DFT results

rev-vdW-DF2 gives the band of the umbrella of CH3 bonded to N (2 modes per cell) at the reacting site after the step O-H* + O-Hf(NEtMe)3* → (O)2Hf(NEtMe)2* + HNEtMe (earlier: Hf(NEtMe)4 binds at O-H and loses NEtMe as HNEtMe) on amorphous SiO2 slab bearing 4.1 OH per square nanometer of surface (1.5 nm² cell) (remark: not checked against measurements; one small patch, and a learned potential made the glass; the product may have lower forms) an infrared intensity (per cell, field normal to the surface) of 4.7 km/mol.
r2SCAN+rVV10 gives the band of the antisymmetric C-H stretch of CH2 bonded to C and N (the lower in wavenumber of 2 such; one mode per cell) at the reacting site after the step O-H* + Hf(NEtMe)4 → O-Hf(NEtMe)3* + HNEtMe on Si(100)-(2×1) surface made up of H–Si–Si–OH dimers with all OH groups on one side of the row (1.2 nm² cell) (remark: not checked against measurements; this method's intensities are noisy on Si and Ge, and weak ones by twofold or more; the product may have lower forms) an infrared intensity (per cell, field normal to the surface) of 7.0 km/mol.
PBEsol gives the band of the scissor of NH2 bonded to Si (one mode per cell) at the reacting site before the step N-MoCl4* + NH3 → N-MoCl3(NH2)* + HCl (earlier: MoCl5 binds at N-H and loses Cl as HCl; one surface proton had also moved) on β-Si3N4(0001) surface terminated with 6.0 NH2 and 6.0 NH per nm² (1.5 nm² cell) (remark: not checked against measurements) an infrared intensity (per cell, field normal to the surface) of 18 km/mol.